formula, space group, theory, calculated largest gap near EF [eV], calculated E_LUMO − E_HOMO [eV]
Al1 In1 Mg1 O4, "Imma, #74", HSE06@PBE, 4.297, 4.297